formula & symmetry & system & theory & remark & result \\
\hline
Mg4CdO5 & Immm & (010) surface, 8.7 Å film & PBE+D3 & doubtful: it includes the strain energy of another functional's geometry & surface energy per unit area 1.2 J m-2 \\
Nb$_2$Cr$_2$CN & P2$_1$/m, no. 11 & (010) facet, 7.6 Å film & PBEsol & doubtful & surface energy per unit area 3.4 J m-2 \\
K$_2$AlBZrO$_6$ & R3m, no. 160 & - & MACE-MPA-0 (machine-learned potential) & - & B$_0$ 42 GPa \\
Al$_2$AsSb & R3m, no. 160 & (11-20) facet, 4.2 Å film & PBE & - & conduction band minimum below the vacuum level 3.7 eV \\
CoNi$_4$Al$_5$ & P4/m, no. 83 & - & PBE & - & volume per atom 12 Å³/atom \\
AuAlSe$_2$ & Pmn2$_1$, no. 31 & free-standing 2D crystal, 2 layers & PBE+D3(BJ) & - & conduction band minimum below the vacuum level 4.3 eV \\
TiMoTe$_4$ & P-6m2, no. 187 & I dopant on a Te site (next to 3 Mo), 1 in 16 & rev-vdW-DF2 & - & ΔE$_{sub}$ 0.1 eV \\
CoRuSi$_4$ & P4/mmm, no. 123 & - & PBEsol & doubtful: the cell and its end members may not have kept one structure & CoSi$_2$–RuSi$_2$ mixing energy (Fm-3m endmembers as reference) -10.88 meV atom⁻¹ \\